Calculated properties

Task: estimate the r2SCAN+rVV10 result for MoSe$_{2}$ (3 ML, layer sequence AbA BcB AbA) (sites labeled bottom to top, uppercase for anions and lowercase for cations) (remark: not checked against measurements).
Answer: interlayer binding energy per interface 21.55 meV/Å²

Q: What does r2SCAN+rVV10 give for 1L-GaSe on polar 1L-Ga$_{2}$Se$_{3}$ (α-In$_{2}$Se$_{3}$ type) (1x1 on 1x1, misfit strain in the polar layer, its P away from GaSe, 6-coordinate side at the interface) (remark: not checked against measurements)?
A: The layer-layer binding energy is 15.95 meV/Å², the interlayer spacing d (between the facing atomic planes) is 3.250 Å, the electric potential of the vacuum above relative to the vacuum below is -1.239 V and the net electron transfer from the polar layer into GaSe is -1.34 ×10¹² cm⁻².

Task: estimate the optB86b-vdW result for 1L-HfSe$_{2}$ on polar 1L-In$_{2}$S$_{3}$ (α-In$_{2}$Se$_{3}$ type) (1x1 on 1x1, misfit strain in the polar layer, its P away from HfSe$_{2}$, 6-coordinate side at the interface) (remark: not checked against measurements; rough, as the gap is nearly or fully closed).
Answer: layer-layer binding energy 21.76 meV/Å² and interlayer spacing d (between the facing atomic planes) 2.960 Å

Task: estimate the optB86b-vdW result for a parallel bilayer of ZrS2 on GaSe sliding from AbbA BcA to AbbA CaB stacking (sites lettered from the bottom, anions in capitals, strained to a common lattice) (remark: not checked against measurements; sensitive to the choice of valence shells).
Answer: interlayer binding energy (in AbbA BcA stacking) 20.36 meV/Å², sliding barrier (out of AbbA BcA stacking) 20.78 meV per unit cell, sliding barrier per area (out of AbbA BcA stacking) 1.741 meV/Å², sliding barrier (out of AbbA CaB stacking) 6.14 meV per unit cell and peak interlayer shear stress (out of AbbA BcA stacking) 347 MPa

Task: estimate the LDA result for 4-layer WSe$_{2}$ with AbA BcB CaC AbA stacking (sites labeled bottom to top, uppercase for anions and lowercase for cations) (remark: not checked against measurements; the LDA lacks long-range dispersion).
Answer: interlayer binding energy per interface 12.46 meV/Å²

Task: estimate the optB86b-vdW result for a WS$_{2}$ monolayer on a polar CuBiP$_{2}$S$_{6}$ monolayer (2×2 WS$_{2}$ on the Cu side of a 1×1 polar layer strained to match, P toward WS$_{2}$) (remark: not checked against measurements).
Answer: layer-layer binding energy 20.79 meV/Å², interlayer spacing d (between the facing atomic planes) 3.230 Å and electric potential of the vacuum above relative to the vacuum below 0.227 V

Q: What does LDA give for a 4-layer stack of InSe in AbbA BaaB AbbA BaaB stacking (sites lettered from the bottom, anions in capitals) (remark: not checked against measurements; the LDA lacks long-range dispersion)?
A: The interlayer binding energy per interface is 9.81 meV/Å².

Q: What does rev-vdW-DF2 give for 1L SnSe$_{2}$ sliding on 1L ZrSe$_{2}$ in parallel orientation from AbC-AbC to AbC-BcA stacking (stacking sequence read from the bottom up, capital letters denote anions, lattice-matched by strain) (remark: not checked against measurements; sensitive to the choice of valence shells)?
A: The interlayer binding energy (in AbC AbC stacking) is 19.47 meV/Å², the sliding barrier (out of AbC AbC stacking) is 29.54 meV per unit cell, the sliding barrier per area (out of AbC AbC stacking) is 2.358 meV/Å², the sliding barrier (out of AbC BcA stacking) is 5.65 meV per unit cell and the peak interlayer shear stress (out of AbC AbC stacking) is 435 MPa.

Task: estimate the LDA result for a 5-layer stack of BN in Ab Bc Ab Ca Ac stacking (sites labeled bottom to top, uppercase for anions and lowercase for cations) (remark: not checked against measurements; the LDA lacks long-range dispersion).
Answer: interlayer binding energy per interface 10.23 meV/Å²

Task: estimate the r2SCAN+rVV10 result for 1L-BN on polar 1L-Ga$_{2}$Se$_{3}$ (α-In$_{2}$Se$_{3}$ type) (√7×√7 on √3×√3 cells, rotated by 11°, the polar layer strained to fit, the polar layer's dipole away from BN, which lies on its sixfold side) (remark: not checked against measurements).
Answer: layer-layer binding energy 14.81 meV/Å², interlayer spacing d (between the facing atomic planes) 3.460 Å, electric potential of the vacuum above relative to the vacuum below -1.086 V and net electron transfer from the polar layer into BN -6.39 ×10¹² cm⁻²

Task: estimate the LDA result for an antiparallel HfSe$_{2}$ homobilayer switching from AbC AcB to AbC BaC stacking by interlayer sliding (under +2% biaxial strain, stacking listed bottom to top, anions in uppercase) (remark: not checked against measurements; the LDA lacks long-range dispersion).
Answer: layer-layer binding energy 11.00 meV/Å²

Q: What does LDA give for a 4-layer stack of H-MoTe2 in AbA BcB CbC BaB stacking (sites lettered from the bottom, anions in capitals) (remark: not checked against measurements; the LDA lacks long-range dispersion)?
A: The interlayer binding energy per interface is 14.27 meV/Å².

Task: estimate the r2SCAN+rVV10 result for a 4-layer stack of WS2 in AbA BcB CaC AcA stacking (sites lettered from the bottom, anions in capitals) (remark: not checked against measurements).
Answer: interlayer binding energy per interface 22.34 meV/Å², dipole potential step (upper vacuum relative to lower vacuum) -108.9 mV and out-of-plane 2D polarization (positive upward) -0.964 pC/m

Q: What does r2SCAN+rVV10 give for a 5-layer stack of GaS in AbbA BccB CaaC AbbA BccB stacking (sites labeled bottom to top, uppercase for anions and lowercase for cations) (remark: not checked against measurements)?
A: The interlayer binding energy per interface is 15.60 meV/Å², the dipole potential step (upper vacuum relative to lower vacuum) is -41.3 mV and the out-of-plane 2D polarization (positive upward) is -0.366 pC/m.

Task: estimate the LDA result for a 4-layer stack of MoS2 in AbA BcB CbC AcA stacking (sites lettered from the bottom, anions in capitals) (remark: not checked against measurements; the LDA lacks long-range dispersion).
Answer: interlayer binding energy per interface 12.73 meV/Å²

Task: estimate the LDA result for a 3-layer stack of α-In2Se3 (fourfold side down) in AbBcA CbBaC AbBcA stacking (sites lettered from the bottom, anions in capitals) (remark: not checked against measurements; rough, as the gap is nearly or fully closed; the LDA lacks long-range dispersion).
Answer: interlayer binding energy per interface 12.22 meV/Å²

Q: What does optB86b-vdW give for a two-layer stack of CdBr$_{2}$ over InSe in parallel orientation with interlayer slip from AbbA BcA to AbbA CaB (stacking sequence read from the bottom up, capital letters denote anions, lattice-matched by strain) (remark: not checked against measurements; sensitive to the choice of valence shells)?
A: The interlayer binding energy (in AbbA CaB stacking) is 16.82 meV/Å², the sliding barrier (out of AbbA CaB stacking) is 16.37 meV per unit cell, the sliding barrier per area (out of AbbA CaB stacking) is 1.180 meV/Å², the sliding barrier (out of AbbA BcA stacking) is 15.86 meV per unit cell and the peak interlayer shear stress (out of AbbA CaB stacking) is 263 MPa.

Q: What does optB86b-vdW give for a stack of α-In2Se3-type Ga2Se3 (fourfold side up), α-In2Se3-type Ga2Se3 (fourfold side up) and α-In2Se3-type Ga2Se3 (fourfold side down) (bottom to top) in AcBbA BaCcB CaAbC stacking (sites labeled bottom to top, uppercase for anions and lowercase for cations) (remark: not checked against measurements; rough, as the gap is nearly or fully closed)?
A: The interlayer binding energy per interface is 19.26 meV/Å², the dipole potential step (upper vacuum relative to lower vacuum) is 703.3 mV and the out-of-plane 2D polarization (positive upward) is 6.227 pC/m.

Q: What does optB86b-vdW give for a bilayer of α-In2Se3-type In2S3 (fourfold side up) on α-In2Se3-type In2S3 (fourfold side down) sliding from AbBcA BcAaB to AbBcA CaBbC stacking (sites lettered from the bottom, anions in capitals) (remark: not checked against measurements; sensitive to the choice of valence shells)?
A: The interlayer binding energy (in AbBcA BcAaB stacking) is 20.11 meV/Å² and the peak interlayer shear stress (out of AbBcA BcAaB stacking) is 411 MPa.

Q: What does rev-vdW-DF2 give for a MoS$_{2}$ monolayer on a polar CuBiP$_{2}$S$_{6}$ monolayer (2×2 MoS$_{2}$ on the Cu side of a 1×1 polar layer strained to match, P toward MoS$_{2}$) (remark: not checked against measurements)?
A: The layer-layer binding energy is 18.04 meV/Å², the interlayer spacing d (between the facing atomic planes) is 3.210 Å and the electric potential of the vacuum above relative to the vacuum below is 0.185 V.

Task: estimate the rev-vdW-DF2 result for monolayer PtSe$_{2}$ sliding on monolayer HfS$_{2}$ from the antiparallel AbC AcB to the antiparallel AbC BaC configuration (stacking sequence read from the bottom up, capital letters denote anions, lattice-matched by strain) (remark: not checked against measurements; sensitive to the choice of valence shells).
Answer: interlayer binding energy (in AbC AcB stacking) 18.60 meV/Å², sliding barrier (out of AbC AcB stacking) 22.33 meV per unit cell, sliding barrier per area (out of AbC AcB stacking) 1.922 meV/Å², sliding barrier (out of AbC BaC stacking) 6.54 meV per unit cell and peak interlayer shear stress (out of AbC AcB stacking) 382 MPa

Q: What does LDA give for an antiparallel bilayer of HfS2 sliding from AbC AcB to AbC BaC stacking (at -4% biaxial strain, sites lettered from the bottom, anions in capitals) (remark: not checked against measurements; the LDA lacks long-range dispersion)?
A: The layer-layer binding energy is 12.20 meV/Å².

Q: What does optB86b-vdW give for monolayer BN on a polar monolayer of CuBiP2Se6 (√7×√7 on 1×1 cells, rotated by 19°, the polar layer strained to fit, the polar layer's dipole away from BN, which lies on its side without the Cu) (remark: not checked against measurements)?
A: The layer-layer binding energy is 18.57 meV/Å², the interlayer spacing d (between the facing atomic planes) is 3.440 Å and the electric potential of the vacuum above relative to the vacuum below is -0.120 V.

Task: estimate the LDA result for a bilayer of MoSSe (S-Mo-Se from the bottom) on MoSSe (Se-Mo-S from the bottom) sliding from AbA BcB to AbA CaC stacking (sites lettered from the bottom, anions in capitals) (remark: not checked against measurements; the LDA lacks long-range dispersion).
Answer: layer-layer binding energy 13.43 meV/Å²

Q: What does r2SCAN+rVV10 give for a 3-layer stack of GaSe in AbbA BaaB AbbA stacking (sites labeled bottom to top, uppercase for anions and lowercase for cations) (remark: not checked against measurements)?
A: The interlayer binding energy per interface is 14.98 meV/Å², the dipole potential step (upper vacuum relative to lower vacuum) is 0.0 mV and the out-of-plane 2D polarization (positive upward) is 0.000 pC/m.

Q: What does optB86b-vdW give for a parallel bilayer of ZrSe2 sliding from AbC AbC to AbC BcA stacking (sites labeled bottom to top, uppercase for anions and lowercase for cations) (remark: not checked against measurements; sensitive to the choice of valence shells)?
A: The interlayer binding energy (in AbC AbC stacking) is 23.31 meV/Å², the sliding barrier (out of AbC AbC stacking) is 40.23 meV per unit cell, the sliding barrier per area (out of AbC AbC stacking) is 3.280 meV/Å², the sliding barrier (out of AbC BcA stacking) is 1.97 meV per unit cell and the peak interlayer shear stress (out of AbC AbC stacking) is 564 MPa.

Task: estimate the rev-vdW-DF2 result for a parallel bilayer of GaS on H-MoTe2 sliding from AbA BccB to AbA CaaC stacking (stacking sequence read from the bottom up, capital letters denote anions, lattice-matched by strain) (remark: not checked against measurements; sensitive to the choice of valence shells).
Answer: interlayer binding energy (in AbA BccB stacking) 18.93 meV/Å², sliding barrier (out of AbA BccB stacking) 22.09 meV per unit cell, sliding barrier per area (out of AbA BccB stacking) 2.011 meV/Å², sliding barrier (out of AbA CaaC stacking) 9.20 meV per unit cell and peak interlayer shear stress (out of AbA BccB stacking) 449 MPa

Task: estimate the rev-vdW-DF2 result for a WS$_{2}$ monolayer on a polar CuInP$_{2}$S$_{6}$ monolayer ((2×2) on (1×1), polar sheet strained to be commensurate, its out-of-plane polarisation away from the WS$_{2}$ stacked on its non-Cu side) (remark: not checked against measurements).
Answer: layer-layer binding energy 16.47 meV/Å², interlayer spacing d (between the facing atomic planes) 3.260 Å and electric potential of the vacuum above relative to the vacuum below -0.417 V

Task: estimate the LDA result for a stack of MoS2, MoS2 and WS2 (bottom to top) in AbA BcB AbA stacking (stacking sequence read from the bottom up, capital letters denote anions, lattice-matched by strain) (remark: not checked against measurements; the LDA lacks long-range dispersion).
Answer: interlayer binding energy per interface 12.64 meV/Å²

Task: estimate the rev-vdW-DF2 result for monolayer SnSe2 on a polar monolayer of CuInP2Se6 (√3×√3 on 1×1 cells, rotated by 30°, the polar layer strained to fit, the polar layer's dipole towards SnSe2, which lies on its side with the Cu) (remark: not checked against measurements).
Answer: layer-layer binding energy 18.47 meV/Å², interlayer spacing d (between the facing atomic planes) 3.040 Å and electric potential of the vacuum above relative to the vacuum below 0.097 V

Task: estimate the LDA result for a bilayer of WSSe (S-W-Se from the bottom) on MoSSe (Se-Mo-S from the bottom) sliding from AbA BaB to AbA CbC stacking (sites lettered from the bottom, anions in capitals, strained to a common lattice) (remark: not checked against measurements; the LDA lacks long-range dispersion).
Answer: layer-layer binding energy in the AbA BaB registry 12.79 meV/Å²

Q: What does r2SCAN+rVV10 give for a bilayer of H-WSTe (Te-W-S from the bottom) on WSe2 sliding from AbA BaB to AbA CbC stacking (stacking sequence read from the bottom up, capital letters denote anions, lattice-matched by strain) (remark: not checked against measurements)?
A: The layer-layer binding energy in the AbA BaB registry is 22.91 meV/Å², the activation barrier E$_{a}$ for lateral sliding from the AbA BaB stacking order is 34.95 meV per unit cell, the interlayer sliding barrier per unit area starting from the AbA BaB configuration is 3.649 meV/Å², the energy barrier E$_{b}$ for sliding away from the AbA CbC registry is 1.12 meV per unit cell and the peak shear stress τ$_{peak}$ for interlayer slip from AbA BaB stacking is 681 MPa.